First-principles data

formula	symmetry	case	theory	result
Cs2Pb2Cl5Br	Cmmm	-	HSE06@PBE	theoretical minimum direct energy gap 2.558 eV
hexagonal Sc2AlP3	P-6m2, hexagonal	-	SevenNet-l3i5 (machine-learned potential)	mean atomic volume 18 A^3/atom
tetragonal VSi5C6	P-4m2, tetragonal	-	DFT-PBEsol	mean atomic volume 10 A^3/atom
rock-salt SnSb	Fm-3m, cubic	uniaxial strain ∥ [001]: +0.5%	DFT-PBEsol	softest optical mode frequency at q = 0 (negative if unstable) 77.57 cm^-1